| formula | space group | case | functional | remark | result |
|---|---|---|---|---|---|
| beta-silicon nitride | - | substitutional P on the Si site complexed with substitutional B on the Si site, charge +1, spin 1/2, about C1 symmetry, nucleus: Si with 4 N at 1.71 to 1.82 Å, 1.82 Å from the atom with the most spin | hybrid DFT (HSE06) | - | site spin magnetisation (Voronoi-cell integration) 0.000 electrons; net s-electron spin within the atom's projector augmented-wave sphere -0.003 electrons; atomic p spin population ρ_p (PAW sphere) -0.007 electrons; integrated d spin density inside the atomic PAW sphere 0.005 electrons |
| rock-salt lanthanum antimonide | Fm-3m | - | r²SCAN + Boltzmann transport with electron-phonon scattering | this method missed its lab check on Hall coefficients for a constant mean free path; without dispersion, so weakly bound layers or chains may lie too far apart; its Fermi surface is small, so slight doping could change this greatly; may not be converged | ordinary R_H at 295 K (low-field limit, negative if electron-like) -208 ×10⁻¹⁰ m³/C; phonon-limited Hall mobility μ_H at 295 K 170 cm2/V·s |
| clean (110) facet of W | - | reaction imidazole → N2C3H3* + H* (by N-H scission), 1.13 nm² supercell | RPBE//r²SCAN+rVV10 | r2SCAN+rVV10 missed its lab check on barriers | E_TS − E_IS, with the adsorbed state as initial state (IS) 1.01 eV; transition-state energy referenced to the reactants at infinite separation -0.03 eV |
| a free-standing (110) film of 6 cation layers cut from non-polar orthorhombic (Pbcn) HfO2 | - | indexed on a 4.9 × 5.7 × 5.2 Å cell, bare | r²SCAN+rVV10 | not checked against measurements; the k-mesh can miss a band edge | two-surface average ionization energy (IE) 6.79 eV; EA (average of both surfaces) 1.90 eV; theoretical E_gap (counting any surface states) 4.88 eV |
| gaseous SOCl⁺ | - | singlet, cation of: chlorooxosulfur | ωB97X-D3(BJ) | - | Hirshfeld charge q(S) 0.73 e; Hirshfeld charge q(O) -0.03 e; Hirshfeld charge q(Cl) 0.29 e |
| a free-standing (001) film of 6 cation layers cut from monoclinic (P21/c) HfO2 | - | 2×1 cell, bare, doped with 1 La for Hf and 1 interstitial H per 53 Å² cell, dopants in the outermost cation layer | r²SCAN+rVV10 | not checked against measurements; the k-mesh can miss a band edge | IP (surface near the dopants) 6.30 eV; ionization energy (IE) on the side opposite the dopants 7.40 eV; electron affinity E_ea of the film face nearer the dopant atoms 2.12 eV; far-side electron affinity 3.21 eV; theoretical E_gap (counting any surface states) 4.18 eV |
| AlN(0001), with NH2 on three in four of the top Al atoms and NH3 on the rest, carrying the product of Ru(tmm)(CO)3 → Ru(tmm)(CO)2* + CO | - | reaction Ru(tmm)(CO)2* + H2 → RuH(CO)2(tmm·H)* (and then RuC6H8O2 leaves to the gas), 1.00 nm² supercell | ωB97M-V//r²SCAN+rVV10 | not checked against measurements; the polar slab has an unscreened field; the precursor's own reaction is doubtful | energy of the adsorbed products relative to the separated reactants, with surface annealing -0.65 eV; annealed-surface reaction energy, separated reactants to separated products -0.04 eV; desorption energy E_des of the gas-phase product 0.60 eV |
| CH3NC(a) → CH3N(a) + C(a) on the molybdenum (321) surface | - | - | optB88-vdW//rev-vdW-DF2 | not checked against measurements | reaction energy with each species adsorbed separately -0.63 eV |
| reaction AlCpI2* → AlI2* + (Cp)* on Al/Sc-terminated Al3Sc(111) | - | - | harmonic transition-state theory on optB88-vdW//rev-vdW-DF2 | the same calculation in rev-vdW-DF2 missed its lab check on barriers | log₁₀ of the forward rate constant k_f (s⁻¹) at 200 °C 10.1; log₁₀ of the forward rate constant k_f (s⁻¹) at 300 °C 10.5; log₁₀ of the forward rate constant k_f (s⁻¹) at 400 °C 10.9; base-10 logarithm of the per-site reverse rate constant in s⁻¹ at 300 °C and unit coverages 7.2; base-10 logarithm of the reactive sticking coefficient at 300 °C 0.0 |
| gas-phase dissociative electron attachment e⁻ + MgCpH → MgH + Cp⁻ | - | - | ωB97M-V//ωB97X-D3(BJ) | not checked against measurements | 0 K thermochemical threshold energy 1.93 eV |
| gaseous ReO3(NH2) | - | name: amidotrioxorhenium | ωB97M-V without VV10//ωB97X-D3(BJ) | not checked against measurements | average static electronic dipole polarizability 8.20 Å³ |
| SiHSiH on Ru(10-15) | - | - | optB88-vdW//rev-vdW-DF2 | the same calculation in rev-vdW-DF2 missed its lab check; an adsorbate has partly split | reaction energy of formation from gaseous SiH4 and gaseous H2 -4.49 eV |
| Zr4Al3 | P6/mmm | interstitial Zr, having pushed one Al off its site | RPBE + dilute-defect thermodynamics | not checked against measurements | effective energy of formation of the defect at low temperature, stoichiometric crystal 4.58 eV |
| gaseous W(OH) | - | name: hydroxotungsten | ωB97M-V//ωB97X-D3(BJ) | a ground state's spin is unsure | ground-state multiplicity 4 |
| Pt5Ca | P6/mmm | monocrystalline with (0001) top facet, current flow along [11-20], zero surface specularity | r²SCAN + a Boltzmann size-effect model | not checked against measurements; its bulk resistivity comes from a calculation that missed its lab check | electrical resistivity at T = 295 K for a square cross-section interconnect line with 5 nm width 43.5 μΩ-cm; electrical resistivity at T = 295 K for a square cross-section interconnect line with 10 nm width 32.0 μΩ-cm; electrical resistivity at T = 295 K for a square cross-section interconnect line with 20 nm width 26.1 μΩ-cm |
| NiAl(110) slab, initially bare, with I surface coverage of 8.7 atoms per square nanometre | - | reaction I(g) → I(surface), 0.92 nm² surface cell | r²SCAN+rVV10 | this method missed its lab check; a rebuilt layer, which a real surface needn't reach | mean reaction energy between zero coverage and this coverage -2.44 eV |
| indium antimonide (InSb) | F-43m | Sb-site C at the (111) ISF, q = -1 | r²SCAN (VASP) | not checked against measurements; the reference site may not be converged; uncertain by about 0.005 eV from the potential step across the fault | dopant segregation energy at the site closest to the fault plane, taken from the side of the polar fault with the lower dopant energy, negative values meaning segregation is favored 0.061 eV; minimum segregation energy over sites near the planar fault, for the side of the polar fault on which the defect has the lower energy, negative if bound to the fault 0.025 eV |
| unmodified (-111) face of monoclinic-phase ZrO2 | - | reaction Zr(HCOO)* + HCOOH(g) → Zr(HCOO)2* + H* (on O) at a top Zr atom (originally bonded to 6 O), 1.33 nm² surface cell | RPBE//r²SCAN+rVV10 | not checked against measurements; a state may be metastable | reaction energy ΔE for taking up the ligand -0.52 eV |
| Si(100)-(2×1), with one F on each dimer atom | - | C atom (in CO; bonded to O, and to 2 Si of the surface) of reacted CO (inserted into a surface Si-Si bond), coverage 0.85 per nm² | HSE06 ΔSCF on r²SCAN+rVV10 geometries | other products may be lower; less sure, as electrons probably drifted into a level that the hole pulls down | E_B(C 1s) (adsorbate-free surface E_vac = 0, calibrated to one experimental line) 291.94 eV |
| gas-phase dissociative electron attachment e⁻ + PhCF3 → C7H4F3⁻ (SMILES FC(F)(F)c1[c]cccc1) + H | - | parent molecule: trifluoromethylbenzene | ωB97M-V//ωB97X-D3(BJ) | not checked against measurements | 0 K thermochemical threshold energy 3.09 eV |
| amorphous oxide of In and Ga in the atomic ratio 1:1 | - | O atom (bonded to 2 In and 2 Ga at 1.89 to 2.26 Å), pristine structure from quench run 4 | LAK on r²SCAN geometries | such values missed their lab check; a learned potential made the glass | C_Q (e²qQ/h) of ¹⁷O 2.00 MHz |
| rock-salt-structured MgO with Mg-site Be substitution (4 in 16 f.u.) | - | one quasi-random cell, (001) film at -2% biaxial strain, space group P1, pseudocubic axes a ≤ b, single domain at 0 K and fixed strain | DFT (PBEsol) | not checked against measurements; r2SCAN+rVV10 misses the rise in permittivity seen in real (Be,Mg)O films | out-of-plane dielectric constant between fields of ±1 MV/cm 12.7; out-of-plane induced polarization at 1 MV/cm 1.04 μC cm⁻²; out-of-plane energy storage density at 1 MV/cm 0.52 J/cm³ |
| a-InGaZnO (In:Ga:Zn = 1:1:2) | - | Ga atom (bonded to 4 O at 1.84 to 1.88 Å), pristine structure from quench run 6 | DFT (r2SCAN) | such values missed their lab check; a learned potential made the glass; the sign means little, as η is near 1 | ⁷¹Ga quadrupole coupling C_Q (eQV_zz/h) -10.6 MHz; quadrupolar asymmetry 1 |
| SiH2(NEt2)2 adsorbed on bare Cu(111) | - | adsorbed without dissociation, 0.67/nm² | vdW-DF2 | - | shortest bond length between an H atom of the adsorbate and an Cu atom of the surface 1.91 Å |